Computed values

Pt3PdGe2Si2 [Pm] was studied in r2SCAN meta-GGA, where its volume per atom equals 15.7 A^3/atom. A freestanding sheet of As2SeTe2 was studied in GGA-PBE, where its EA equals 3.82 eV.